Computed values

Mo2CuB2 (Immm) by r²SCAN+SOC → density of states within about 0.2 eV of the Fermi energy 0.351 states/eV per atom
YScInAl (P4mm) by r²SCAN → density of states within about 0.2 eV of the Fermi energy 0.464 states/eV per atom, mean Fermi velocity ⟨v_F⟩ 3.818 10⁵ m/s